Simulation summary

## CsMnVCl₆ (#149), neutral vanadium self-interstitial, 27 atoms per supercell
DFT (PBEsol) results
density of states within about 0.4 eV of the Fermi level: 0.453 states/eV per atom
spin polarisation near the Fermi level: 98.71 %
net spin moment of the cell: 26 μB
largest spin moment on one atom: 4.396 μB

## Ta₂VO₆ (010) surface (#12), d_slab = 7.4 Å
HSE06 hybrid DFT results
ionization energy: 4.18 eV

## RaCdSbF (#129), substitutional Sn impurity at the Sb site (SnSb), substituted fraction x = 1/8
DFT (PBEsol) results
substitution energy: 0.68 eV

## SbAt₃ (#148)
r2SCAN+D3(BJ) results
lattice constant a: 7.619 Å
lattice constant c: 21.14 Å

## TaWMo2Se8 (Imm2), Nb substituting for Mo, 1 in 4
rVV10 results
substitution energy: -0.58 eV

## LaCN2F (P21/m), (110) surface, 9.4 Å film
HSE06 hybrid DFT results
calculated band gap: 4.30 eV

## Pb₄SnS₅ (010) surface (#12), d_slab = 4.1 Å
r2SCAN+rVV10 results
surface energy: 0.31 J/m2

## BaCdBiF, (100) surface slab, ~9 Å thick, indexed on the ordered crystal's axes, outermost Bi replaced by P
DFT (PBEsol) results
electron affinity: 2.06 eV

## La₂AuP₂O (#12)
DFT (PBEsol) results
formation energy: -1.80 eV/atom

## PtPdS4 (P21/c), neutral S vacancy (next to 2 Pd and 1 S), 24-atom cell, from the pure elements
rVV10 results
formation energy: 2.11 eV

## Sc₄Pt₃Ga (#166)
r2SCAN+SOC results
density of states within about 0.4 eV of the Fermi level: 0.565 states/eV per atom

## SrZnGa₃ (#42)
PET-OMat-S (machine-learned potential) results
bulk modulus: 43 GPa